{"compound": "Nb0.6Ti0.4O2.3 on top of 4H-SiC", "method": "r²SCAN with hybrid band edges", "remark": "a learned potential made the glass", "valence-band offset (4H-SiC minus Nb0.6Ti0.4O2.3) [eV]": 2.153}
{"compound": "tetragonal Ta2B (211)/cubic InAs (110) contact", "method": "r²SCAN+rVV10 with HSE06 band edges", "remark": "this method failed a lab check: a barrier's change between two metals on one substrate", "n-SBH [eV]": -0.61, "p-SBH [eV]": 0.90}